Relaxed structures from a DFT study of these cases:
- C on Si's site with added H near the interface of SiO2 on the polar faces of 4H-SiC
- C on Si's site near the interface of SiO2 on the polar faces of 4H-SiC

They can include metastable forms and reference structures, such as a clean host or a free molecule. Learned potentials proposed many of the starting structures, and made any amorphous part.

A periodic cell (C92H9O63Si119, charge +3), relaxed in r2SCAN:
283
Lattice="11.0972 0 0 -0.4268 11.089 0 -0.8096 0.6209 25.9901" pbc="T T T"
C 4.06 4.626 0.436
C 4.929 1.627 0.624
C 6.174 6.864 0.629
C 3.17 7.629 0.555
C 10.848 0.113 0.739
C 7.955 1.044 0.718
C 1.88 2.383 0.731
C 0.971 5.298 0.695
C 8.28 9.026 0.672
C 2.317 10.561 0.724
C 10.006 3.054 0.774
C 7.023 3.894 0.772
C 9.194 6.065 0.786
C 0.185 8.289 0.77
C 5.3 9.803 0.774
Si 2.775 5.861 1.055
Si 3.621 2.889 1.189
Si 5.718 5.148 1.189
Si 4.873 8.057 1.23
Si 7.032 10.316 1.24
Si 1.454 0.66 1.348
Si 6.581 2.176 1.329
Si 7.862 7.327 1.31
Si 1.896 8.824 1.294
Si 9.982 9.503 1.347
Si 4.026 11.035 1.333
Si 0.602 3.579 1.357
Si 8.732 4.322 1.369
Si -0.216 6.593 1.409
Si 9.63 1.366 1.474
C 3.616 2.875 3.133
C 5.556 5.273 3.149
C 2.977 5.903 3.089
C 1.468 0.668 3.236
C 6.571 2.187 3.22
C 0.643 3.643 3.241
C 8.697 4.378 3.245
C 4.453 6.335 3.249
C 7.899 7.319 3.202
C 4.824 7.825 3.167
C 1.903 8.806 3.196
C 10.002 9.52 3.236
C 7.004 10.286 3.171
C 4.042 10.983 3.22
C 9.594 1.393 3.315
C -0.164 6.564 3.264
Si 6.158 0.432 3.843
Si 3.185 1.15 3.837
Si 5.26 3.43 3.818
Si 2.396 4.139 3.799
Si 7.391 5.638 3.831
Si 1.566 7.085 3.83
Si 6.579 8.51 3.81
Si 3.597 9.237 3.838
Si 0.218 1.906 3.901
Si 8.285 2.644 3.873
Si 10.441 4.856 3.873
Si 9.611 7.804 3.868
Si 0.617 10.03 3.859
Si 8.716 10.742 3.88
H 4.425 6.351 4.888
C 6.171 0.418 5.738
C 3.19 1.169 5.744
C 5.311 3.397 5.727
C 2.354 4.136 5.721
C 7.426 5.596 5.73
C 1.513 7.064 5.734
C 6.579 8.554 5.717
C 3.62 9.285 5.741
C 0.206 1.898 5.779
C 8.296 2.632 5.755
C 10.442 4.849 5.754
C 9.589 7.802 5.753
C 0.629 10.024 5.758
C 8.725 10.75 5.764
C 4.459 6.344 5.976
Si 1.487 0.665 6.392
Si 9.582 1.395 6.373
Si 6.587 2.138 6.364
Si 3.616 2.892 6.378
Si 0.641 3.629 6.368
Si 8.727 4.359 6.358
Si 5.749 5.094 6.417
Si 2.743 5.834 6.444
Si -0.209 6.574 6.359
Si 7.866 7.324 6.353
Si 4.895 8.087 6.431
Si 1.916 8.792 6.381
Si 10.017 9.528 6.388
Si 7.016 10.275 6.38
Si 4.042 11.021 6.376
C 8.73 4.359 8.243
C -0.209 6.581 8.241
C 7.861 7.333 8.232
C 1.482 0.671 8.285
C 9.578 1.391 8.252
C 6.581 2.127 8.253
C 3.615 2.888 8.282
C 0.646 3.63 8.256
C 5.739 5.101 8.286
C 2.746 5.837 8.324
C 4.893 8.08 8.308
C 1.912 8.796 8.276
C 10.014 9.535 8.275
C 7.014 10.278 8.278
C 4.037 11.019 8.279
Si 9.167 6.113 8.828
Si 7.879 0.913 8.916
Si 4.886 1.648 8.943
Si 1.914 2.398 8.929
Si 10.042 3.105 8.854
Si 7.003 3.846 8.86
Si 4.037 4.602 8.944
Si 1.048 5.342 8.938
Si 6.173 6.83 8.913
Si 3.192 7.566 8.943
Si 0.204 8.298 8.905
Si 8.301 9.045 8.906
Si 5.316 9.791 8.946
Si 2.337 10.52 8.918
Si -0.658 11.264 8.91
C 10.054 3.093 10.722
C 6.987 3.842 10.706
C 9.162 6.122 10.679
C 7.879 0.922 10.828
C 1.908 2.412 10.834
C 4.039 4.609 10.843
C 1.047 5.342 10.84
C 6.168 6.831 10.803
C 3.193 7.57 10.841
C 0.194 8.296 10.795
C 8.295 9.045 10.8
C 5.311 9.791 10.842
C 2.328 10.525 10.806
C -0.668 11.277 10.801
C 4.88 1.651 10.872
Si 8.723 4.367 11.123
Si 1.468 0.681 11.428
Si 5.768 5.097 11.418
Si -0.265 6.567 11.425
Si 7.878 7.306 11.414
Si 1.89 8.806 11.444
Si 10.008 9.548 11.416
Si 9.582 1.429 11.478
Si 6.603 2.164 11.478
Si 3.598 2.905 11.528
Si 0.599 3.626 11.486
Si 2.759 5.849 11.487
Si 4.899 8.068 11.495
Si 7.018 10.286 11.465
Si 4.017 11.004 11.504
C 8.758 4.324 12.846
C 1.481 0.675 13.277
C 5.827 5.073 13.289
C -0.283 6.532 13.32
C 7.909 7.263 13.302
C 1.879 8.794 13.309
C 10.02 9.555 13.279
C 7.026 10.275 13.345
C 9.589 1.446 13.445
C 6.624 2.17 13.403
C 0.571 3.621 13.424
C 2.788 5.857 13.383
C 4.925 8.052 13.425
C 4.02 10.975 13.414
C 3.588 2.918 13.478
Si 7.639 5.438 13.836
Si 8.354 2.879 13.921
Si 10.197 4.796 13.891
Si 1.419 7.077 13.935
Si 9.596 7.819 13.886
Si 0.616 10.049 13.918
Si 6.165 0.424 14.001
Si 3.163 1.148 13.995
Si 0.228 1.874 14.029
Si 5.349 3.412 14.002
Si 4.556 6.298 13.963
Si 6.663 8.528 14
Si 8.728 10.777 13.967
Si 2.244 4.198 14.08
Si 3.552 9.215 14.07
C 8.715 4.412 15.176
H 1.25 7.152 15.378
O 9.54 7.953 15.508
O 6.043 0.418 15.603
O 2.958 1.023 15.616
O 5.518 3.625 15.621
O 4.803 6.156 15.578
O 6.994 8.562 15.619
O 0.667 10.219 15.554
O 8.736 10.519 15.588
O 0.439 1.665 15.674
O 1.973 4.482 15.678
O 3.315 8.927 15.669
Si 8.488 9.011 16.177
Si 1.534 0.546 16.262
H 8.691 4.454 16.262
Si 5.181 4.908 16.566
Si 2.381 5.123 17.13
O 2.43 6.739 17.105
Si 3.074 8.233 17.145
Si 6.226 0.731 17.175
H 10.431 1.798 17.166
O 7.46 1.765 17.297
O 3.862 4.553 17.42
O 6.268 5.276 17.688
O 8.753 8.96 17.736
O 4.893 1.44 17.769
O 4.544 8.16 17.787
O 6.089 10.381 17.871
O 1.226 11.506 17.852
O 10.012 1.514 17.988
O 2.085 9.105 18.076
O 1.474 4.552 18.334
Si 8.596 2.149 18.389
O 8.713 3.772 18.496
Si 5.576 9.047 18.65
O 8.946 6.473 18.694
Si 8.384 7.971 18.965
Si 1.467 10.316 18.963
O 6.772 8.045 19.06
Si 4.553 2.2 19.169
O 2.987 2.578 19.273
Si 5.884 5.027 19.292
O 5.482 3.472 19.433
Si 8.704 5.066 19.477
O 0.039 10.007 19.633
Si 1.87 3.668 19.654
O 8.121 1.458 19.776
H 4.834 5.924 19.764
O 4.831 9.539 19.979
O 0.524 2.957 20.209
O 7.24 5.214 20.155
O 2.483 10.65 20.198
O 4.952 1.147 20.32
O 9.037 8.568 20.302
O 9.815 4.854 20.624
Si 4.041 10.744 20.681
Si 10.074 9.696 20.808
O 2.426 4.633 20.863
Si 8.65 1.165 21.268
Si -0.525 3.584 21.287
O 9.236 10.989 21.299
O 9.5 2.473 21.732
O 1.046 6.7 21.715
Si 1.633 5.244 22.137
O -0.228 9.049 22.068
O 7.344 0.914 22.218
O 4.513 10.629 22.232
O 0.395 4.222 22.492
Si 0.193 7.647 22.708
Si 5.614 11.498 23.051
O 9.968 6.806 23.177
O 2.527 5.513 23.47
O 5.215 1.54 23.829
O 1.148 7.918 24.005
O 8.818 4.478 24.099
O 4.144 3.696 24.193
O 3.952 8.197 24.22
O 6.712 8.239 24.23
O 9.759 2.045 24.31
O 5.091 5.991 24.262
O 2.399 10.139 24.294
O 8.713 10.381 24.309
O 6.148 10.643 24.315
O -0.004 11.244 24.308
O 2.605 1.612 24.352
Si 9.598 5.886 24.434
Si 3.689 5.17 24.527
Si 4.074 2.201 24.715
Si 5.342 7.52 24.737
Si 2.447 8.577 24.684
Si 7.325 9.67 24.796
Si 1.497 11.333 24.86
Si 9.63 11.633 24.853
Si 8.787 3.131 25.024
O 7.43 2.153 25.32
O -0.084 5.672 25.266
O 8.582 6.787 25.345
H 0.981 3.014 25.625
H 6.233 4.511 25.665
H -0.651 8.861 25.664
H 4.458 10.415 25.668

A periodic cell (C92H9O63Si119, net moment 1 μB), relaxed in r2SCAN:
283
Lattice="11.0972 0 0 -0.4268 11.089 0 -0.8096 0.6209 25.9901" pbc="T T T"
C 4.052 4.636 0.506
C 3.164 7.623 0.627
C 7.945 1.049 0.748
C 4.926 1.626 0.654
C 6.156 6.864 0.703
C 8.271 9.037 0.699
C 10.842 0.117 0.765
C 1.875 2.385 0.76
C 10.001 3.061 0.798
C 7 3.913 0.834
C 0.981 5.308 0.763
C 9.187 6.071 0.813
C 0.178 8.293 0.802
C 5.291 9.783 0.831
C 2.31 10.561 0.76
Si 3.618 2.895 1.233
Si 2.783 5.862 1.209
Si 5.694 5.162 1.337
Si 7.86 7.327 1.337
Si 1.89 8.819 1.342
Si 7.021 10.316 1.283
Si 1.452 0.664 1.379
Si 6.58 2.184 1.363
Si 0.599 3.585 1.391
Si 8.721 4.331 1.404
Si -0.222 6.59 1.442
Si 4.86 8.039 1.372
Si 9.978 9.504 1.377
Si 4.027 11.03 1.37
Si 9.622 1.37 1.499
C 6.572 2.18 3.247
C 3.611 2.884 3.162
C 2.922 5.891 3.209
C 7.928 7.333 3.204
C 1.897 8.808 3.23
C 7.008 10.295 3.2
C 4.035 11 3.248
C 1.464 0.672 3.259
C 9.59 1.395 3.334
C 0.628 3.633 3.267
C 8.702 4.378 3.274
C 5.56 5.243 3.254
C -0.181 6.569 3.292
C 4.808 7.872 3.271
C 10.001 9.53 3.259
Si 2.373 4.142 3.833
C 4.418 6.329 3.798
Si 6.159 0.431 3.866
Si 3.183 1.161 3.859
Si 0.21 1.905 3.92
Si 8.284 2.647 3.894
Si 5.272 3.427 3.853
Si 10.436 4.856 3.896
Si 7.382 5.652 3.87
Si 1.545 7.076 3.863
Si 9.611 7.809 3.886
Si 6.575 8.499 3.851
Si 3.601 9.253 3.873
Si 0.616 10.032 3.88
Si 8.713 10.746 3.901
H 6.238 6.862 4.572
C 4.451 6.34 5.536
C 5.306 3.378 5.746
C 2.345 4.119 5.736
C 6.167 0.42 5.757
C 3.183 1.172 5.76
C 0.2 1.9 5.795
C 8.295 2.635 5.774
C 10.447 4.853 5.773
C 7.457 5.597 5.768
C 1.494 7.081 5.751
C 9.591 7.811 5.771
C 6.601 8.576 5.756
C 3.602 9.305 5.761
C 0.622 10.033 5.775
C 8.725 10.758 5.781
Si 5.719 5.118 6.318
Si 2.776 5.848 6.333
Si 4.878 8.056 6.328
Si 1.48 0.671 6.405
Si 9.579 1.399 6.387
Si 6.583 2.141 6.378
Si 3.611 2.891 6.391
Si 0.642 3.63 6.381
Si 8.737 4.359 6.38
Si -0.212 6.582 6.374
Si 7.877 7.333 6.383
Si 1.906 8.802 6.395
Si 10.012 9.536 6.401
Si 7.018 10.29 6.401
Si 4.035 11.026 6.39
C 5.716 5.125 8.217
C 2.774 5.849 8.25
C -0.209 6.587 8.249
C 4.883 8.054 8.239
C 1.479 0.674 8.295
C 9.577 1.397 8.261
C 6.58 2.133 8.26
C 3.613 2.887 8.288
C 0.646 3.632 8.259
C 8.733 4.362 8.255
C 7.868 7.339 8.251
C 1.906 8.802 8.283
C 10.012 9.541 8.286
C 7.015 10.286 8.291
C 4.034 11.022 8.286
Si 6.988 3.868 8.828
Si 9.167 6.118 8.835
Si 7.874 0.926 8.921
Si 4.883 1.654 8.941
Si 1.91 2.405 8.928
Si 10.041 3.111 8.857
Si 4.034 4.614 8.909
Si 1.061 5.353 8.9
Si 6.163 6.835 8.881
Si 3.19 7.568 8.908
Si 0.199 8.306 8.907
Si 8.298 9.053 8.912
Si 5.307 9.781 8.911
Si 2.331 10.527 8.92
Si -0.664 11.271 8.914
C 10.051 3.1 10.718
C 6.981 3.858 10.683
C 9.164 6.124 10.683
C 7.877 0.929 10.831
C 1.907 2.413 10.834
C 4.038 4.615 10.82
C 1.056 5.349 10.815
C 6.165 6.834 10.782
C 3.193 7.571 10.818
C 0.193 8.301 10.797
C 8.296 9.051 10.805
C 5.308 9.784 10.821
C 2.326 10.529 10.808
C -0.669 11.279 10.806
C 4.88 1.654 10.87
Si 8.73 4.359 11.108
Si 1.472 0.68 11.418
Si 5.769 5.099 11.393
Si -0.255 6.566 11.403
Si 7.881 7.304 11.395
Si 1.897 8.803 11.424
Si 10.014 9.548 11.407
Si 7.018 10.284 11.445
Si 9.586 1.431 11.461
Si 6.604 2.171 11.454
Si 3.601 2.906 11.502
Si 0.605 3.628 11.46
Si 2.766 5.848 11.457
Si 4.901 8.063 11.466
Si 4.022 11.001 11.482
C 8.735 4.342 12.833
C 1.476 0.681 13.275
C 5.813 5.085 13.275
C -0.286 6.537 13.307
C 7.899 7.275 13.293
C 1.878 8.8 13.3
C 10.016 9.563 13.277
C 7.019 10.284 13.335
C 9.583 1.457 13.441
C 6.618 2.182 13.389
C 0.564 3.631 13.416
C 2.782 5.863 13.365
C 4.918 8.058 13.411
C 4.019 10.984 13.406
C 3.582 2.925 13.467
Si 7.634 5.442 13.808
Si 8.353 2.883 13.893
Si 10.193 4.797 13.86
Si 4.552 6.303 13.931
Si 1.42 7.077 13.905
Si 9.595 7.819 13.859
Si 0.618 10.049 13.897
Si 8.727 10.782 13.941
Si 6.167 0.432 13.972
Si 3.163 1.151 13.969
Si 0.225 1.879 14.003
Si 5.346 3.417 13.97
Si 6.66 8.531 13.973
Si 3.556 9.219 14.04
Si 2.246 4.2 14.05
C 8.717 4.412 15.159
H 1.261 7.151 15.352
O 9.535 7.951 15.491
O 0.672 10.217 15.544
O 6.056 0.44 15.589
O 2.959 1.033 15.602
O 5.509 3.627 15.603
O 4.788 6.167 15.562
O 6.985 8.569 15.608
O 8.731 10.525 15.575
O 0.43 1.666 15.665
O 1.992 4.484 15.668
O 3.327 8.944 15.659
Si 8.483 9.014 16.143
Si 1.533 0.551 16.232
H 8.697 4.453 16.245
Si 5.183 4.917 16.53
H 10.393 1.747 17.106
Si 2.396 5.133 17.108
O 2.439 6.75 17.106
Si 3.077 8.246 17.119
Si 6.217 0.75 17.152
O 7.441 1.789 17.324
O 3.877 4.57 17.419
O 6.274 5.284 17.66
O 8.752 8.964 17.711
O 4.877 1.453 17.752
O 4.54 8.178 17.792
O 1.225 11.51 17.834
O 6.077 10.406 17.87
O 10.006 1.523 17.965
O 2.089 9.109 18.071
O 1.496 4.58 18.334
Si 8.598 2.155 18.393
O 8.723 3.777 18.52
Si 5.576 9.067 18.641
O 8.95 6.485 18.704
Si 8.389 7.99 18.945
Si 1.476 10.329 18.945
O 6.776 8.066 19.051
Si 4.553 2.215 19.151
O 2.989 2.6 19.285
Si 5.881 5.04 19.257
O 5.487 3.484 19.414
Si 8.701 5.08 19.488
O 0.059 10.022 19.649
Si 1.879 3.702 19.658
H 4.83 5.935 19.73
O 8.148 1.46 19.786
O 4.848 9.554 19.985
O 7.226 5.232 20.139
O 0.523 2.998 20.203
O 2.501 10.671 20.175
O 4.967 1.164 20.299
O 9.044 8.592 20.281
O 9.799 4.872 20.649
Si 4.055 10.765 20.677
Si 10.088 9.699 20.818
O 2.435 4.652 20.88
Si 8.662 1.171 21.286
Si -0.519 3.607 21.301
O 9.249 10.992 21.312
O 9.519 2.479 21.737
O 1.061 6.707 21.747
O -0.23 9.033 22.074
O 7.346 0.931 22.221
Si 1.655 5.255 22.174
O 4.515 10.666 22.228
O 0.411 4.228 22.499
Si 0.206 7.646 22.753
Si 5.614 11.524 23.074
O 9.989 6.794 23.21
O 2.537 5.516 23.506
O 5.21 1.574 23.831
O 1.153 7.928 24.04
O 8.858 4.471 24.114
O 4.107 3.704 24.241
O 9.752 2.039 24.328
O 5.08 5.993 24.317
O 3.94 8.189 24.272
O 6.681 8.248 24.291
O 2.391 10.124 24.345
O 8.699 10.387 24.331
O 6.144 10.655 24.318
O -0.007 11.244 24.337
O 2.613 1.591 24.372
Si 9.625 5.883 24.488
Si 3.676 5.183 24.613
Si 4.07 2.205 24.758
Si 5.321 7.515 24.827
Si 2.446 8.566 24.77
Si 7.309 9.68 24.84
Si 1.494 11.324 24.908
Si 9.625 11.633 24.891
Si 8.79 3.134 25.058
O 7.427 2.164 25.337
O -0.054 5.686 25.308
O 8.578 6.771 25.359
H 0.982 3.019 25.655
H 6.191 4.56 25.728
H -0.654 8.864 25.697
H 4.441 10.364 25.727

A periodic cell (C92H9O63Si119, net moment 1 μB), relaxed in r2SCAN:
283
Lattice="11.0972 0 0 -0.4268 11.089 0 -0.8096 0.6209 25.9901" pbc="T T T"
C 4.053 4.604 0.488
C 4.926 1.596 0.641
C 3.166 7.594 0.623
C 7.947 1.016 0.735
C 1.875 2.356 0.749
C 0.978 5.28 0.745
C 6.154 6.833 0.694
C 8.27 9.004 0.698
C 10.842 0.089 0.758
C 10.002 3.031 0.784
C 7.009 3.879 0.802
C 9.184 6.045 0.811
C 0.179 8.267 0.796
C 5.29 9.748 0.831
C 2.311 10.533 0.753
Si 3.618 2.864 1.22
Si 2.779 5.828 1.186
Si 6.584 2.154 1.342
Si 5.702 5.121 1.307
Si 7.85 7.296 1.343
Si 1.892 8.791 1.335
Si 7.021 10.286 1.276
Si 1.452 0.635 1.373
Si 0.598 3.557 1.376
Si 8.723 4.3 1.387
Si -0.222 6.563 1.432
Si 4.86 8.003 1.379
Si 9.977 9.476 1.372
Si 4.028 11.001 1.364
Si 9.622 1.341 1.489
C 3.611 2.85 3.148
C 6.577 2.151 3.225
C 5.582 5.191 3.217
C 2.92 5.842 3.166
C 7.884 7.297 3.226
C 1.903 8.782 3.224
C 7.006 10.267 3.195
C 4.038 10.969 3.243
C 1.462 0.644 3.254
C 9.589 1.369 3.324
C 0.622 3.604 3.252
C 8.703 4.35 3.257
C -0.185 6.546 3.282
C 4.823 7.823 3.288
C 9.996 9.5 3.254
Si 5.277 3.387 3.831
Si 2.366 4.105 3.813
Si 7.388 5.599 3.846
C 4.431 6.229 3.756
Si 1.55 7.048 3.846
Si 6.562 8.495 3.844
Si 6.161 0.413 3.856
Si 3.183 1.134 3.856
Si 0.208 1.88 3.913
Si 8.285 2.621 3.883
Si 10.437 4.833 3.883
Si 9.596 7.782 3.883
Si 3.608 9.216 3.872
Si 0.616 10.004 3.877
Si 8.713 10.724 3.9
C 4.402 6.128 5.385
C 6.177 0.428 5.74
C 5.309 3.347 5.73
C 2.325 4.093 5.72
C 7.438 5.595 5.733
C 1.499 7.071 5.737
H 4.654 7.149 5.666
C 6.645 8.577 5.729
C 3.178 1.174 5.756
C 0.198 1.887 5.787
C 8.297 2.631 5.764
C 10.442 4.845 5.761
C 9.587 7.799 5.766
C 3.571 9.337 5.753
C 0.621 10.018 5.772
C 8.733 10.76 5.779
Si 5.726 5.078 6.286
Si 2.751 5.813 6.304
Si 1.481 0.662 6.401
Si 9.581 1.396 6.383
Si 6.589 2.133 6.371
Si 3.606 2.884 6.381
Si 0.632 3.614 6.372
Si 8.727 4.361 6.363
Si -0.212 6.575 6.364
Si 7.87 7.318 6.367
Si 1.904 8.791 6.396
Si 10.009 9.529 6.398
Si 7.022 10.304 6.413
Si 4.047 11.051 6.406
Si 5.033 8.64 6.611
C 8.732 4.37 8.241
C 5.712 5.135 8.191
C 2.783 5.856 8.226
C -0.206 6.59 8.24
C 7.866 7.343 8.24
C 1.478 0.677 8.291
C 9.583 1.405 8.257
C 6.582 2.138 8.257
C 3.613 2.897 8.28
C 0.648 3.636 8.25
C 4.893 8.078 8.344
C 1.913 8.806 8.283
C 10.017 9.541 8.283
C 7.039 10.303 8.309
C 4.027 11.05 8.306
Si 10.042 3.12 8.849
Si 6.988 3.877 8.817
Si 9.168 6.123 8.827
Si 7.885 0.939 8.927
Si 4.881 1.673 8.947
Si 1.911 2.409 8.922
Si 4.036 4.623 8.897
Si 1.066 5.357 8.888
Si 6.171 6.834 8.888
Si 3.187 7.571 8.915
Si 0.202 8.31 8.904
Si 8.305 9.06 8.915
Si 5.322 9.83 8.941
Si 2.332 10.538 8.926
Si -0.663 11.276 8.911
C 10.054 3.11 10.712
C 6.982 3.869 10.675
C 9.167 6.132 10.676
C 7.882 0.943 10.836
C 1.91 2.42 10.83
C 4.04 4.626 10.812
C 1.062 5.356 10.806
C 6.171 6.84 10.786
C 3.193 7.579 10.822
C 0.196 8.308 10.794
C 8.298 9.057 10.809
C 5.316 9.811 10.848
C 2.329 10.536 10.813
C -0.666 11.287 10.804
C 4.883 1.669 10.875
Si 8.732 4.368 11.103
Si 1.474 0.688 11.418
Si 5.771 5.107 11.392
Si -0.251 6.572 11.397
Si 7.886 7.31 11.396
Si 1.899 8.811 11.427
Si 10.017 9.555 11.407
Si 9.591 1.441 11.461
Si 6.607 2.183 11.456
Si 3.603 2.918 11.501
Si 0.608 3.636 11.454
Si 2.769 5.856 11.456
Si 4.906 8.077 11.465
Si 7.026 10.298 11.457
Si 4.024 11.016 11.493
C 8.736 4.349 12.829
C 1.478 0.691 13.276
C 5.815 5.092 13.275
C -0.282 6.544 13.301
C 7.903 7.282 13.294
C 1.88 8.808 13.302
C 10.02 9.571 13.277
C 7.026 10.294 13.345
C 9.587 1.466 13.442
C 6.621 2.191 13.391
C 0.567 3.639 13.411
C 2.785 5.87 13.363
C 4.922 8.066 13.413
C 4.019 10.995 13.414
C 3.583 2.935 13.466
Si 7.637 5.45 13.807
Si 8.356 2.892 13.892
Si 10.195 4.804 13.855
Si 4.555 6.31 13.931
Si 1.423 7.083 13.904
Si 9.6 7.826 13.857
Si 0.621 10.058 13.898
Si 8.734 10.79 13.947
Si 6.171 0.441 13.975
Si 3.164 1.162 13.974
Si 0.228 1.888 14.003
Si 5.348 3.425 13.97
Si 2.248 4.208 14.047
Si 6.665 8.539 13.975
Si 3.558 9.227 14.042
C 8.721 4.42 15.156
H 1.26 7.153 15.351
O 9.543 7.956 15.49
O 0.676 10.226 15.545
O 6.057 0.446 15.591
O 2.958 1.048 15.607
O 5.509 3.632 15.604
O 4.789 6.171 15.563
O 6.993 8.573 15.61
O 8.741 10.53 15.58
O 0.43 1.674 15.667
O 1.992 4.489 15.665
O 3.328 8.949 15.66
Si 8.492 9.017 16.145
Si 1.533 0.56 16.235
H 8.704 4.461 16.242
Si 5.183 4.921 16.531
H 10.392 1.75 17.105
Si 2.395 5.136 17.105
O 2.437 6.753 17.105
Si 3.078 8.248 17.119
Si 6.219 0.749 17.154
O 7.441 1.79 17.326
O 3.876 4.574 17.419
O 6.273 5.285 17.662
O 8.759 8.961 17.713
O 4.879 1.446 17.76
O 4.542 8.176 17.789
O 1.223 11.512 17.836
O 6.084 10.403 17.865
O 10.007 1.522 17.963
O 2.091 9.111 18.071
O 1.493 4.577 18.329
Si 8.599 2.151 18.395
O 8.722 3.773 18.525
Si 5.579 9.065 18.636
O 8.95 6.48 18.704
Si 8.391 7.987 18.945
Si 1.476 10.329 18.946
O 6.779 8.064 19.048
Si 4.552 2.213 19.155
O 2.987 2.596 19.28
Si 5.879 5.04 19.258
O 5.485 3.483 19.416
Si 8.7 5.076 19.49
Si 1.876 3.697 19.652
H 4.828 5.934 19.732
O 0.061 10.016 19.651
O 8.149 1.448 19.785
O 4.849 9.557 19.977
O 7.224 5.231 20.141
O 0.52 2.993 20.195
O 2.501 10.669 20.176
O 4.963 1.165 20.309
O 9.046 8.585 20.282
O 9.797 4.867 20.651
Si 4.055 10.762 20.676
Si 10.091 9.69 20.82
O 2.432 4.646 20.873
Si 8.664 1.16 21.285
Si -0.521 3.598 21.297
O 9.254 10.984 21.315
O 9.516 2.472 21.732
O 1.055 6.695 21.746
O -0.23 9.021 22.076
O 7.35 0.913 22.222
Si 1.652 5.244 22.169
O 4.519 10.649 22.226
O 0.41 4.215 22.495
Si 0.199 7.631 22.754
Si 5.619 11.502 23.074
O 9.978 6.78 23.206
O 2.537 5.503 23.498
O 5.215 1.552 23.83
O 1.146 7.906 24.043
O 8.85 4.447 24.105
O 4.098 3.676 24.221
O 9.76 2.013 24.318
O 5.082 5.965 24.307
O 3.938 8.159 24.264
O 6.678 8.222 24.281
O 2.394 10.097 24.339
O 8.698 10.358 24.329
O 6.145 10.629 24.317
O -0.006 11.212 24.331
O 2.612 1.561 24.36
Si 9.613 5.862 24.478
Si 3.677 5.155 24.599
Si 4.066 2.179 24.747
Si 5.32 7.488 24.818
Si 2.446 8.54 24.766
Si 7.309 9.65 24.837
Si 1.494 11.296 24.901
Si 9.626 11.605 24.884
Si 8.793 3.104 25.046
O 7.436 2.124 25.324
O -0.066 5.658 25.293
O 8.569 6.751 25.355
H 0.98 2.986 25.644
H 6.209 4.519 25.696
H -0.652 8.842 25.691
H 4.438 10.323 25.728
